Computed values

| Formula | Symmetry | Case | Functional | Remark | Result |
|---|---|---|---|---|---|
| Ag9Cu3Sn4 | Pm, monoclinic | neutral H interstitial (H_i), vs. pure elements, 32 atoms/cell | DFT (r2SCAN) | - | ΔE_f 0.72 eV |
| (100) Pd3InSn2 surface | Cmcm, orthorhombic | d_slab = 12.2 Å | HISS | - | work function φ 4.61 eV |
| TiMo2VS8 | P3m1, trigonal | S-site P (P_S) (site 2 of 8), on 1 of 24 sublattice sites | DFT (r2SCAN) | doubtful: it includes the strain energy of another functional's geometry | substitutional energy 2.05 eV |
| La2Ni3Zn5 | P-4m2, tetragonal | neutral Ni-site vacancy (V_Ni) (4-fold site), vs. pure elements, 30 atoms/cell | r2SCAN+rVV10 | - | ΔE_f 0.86 eV |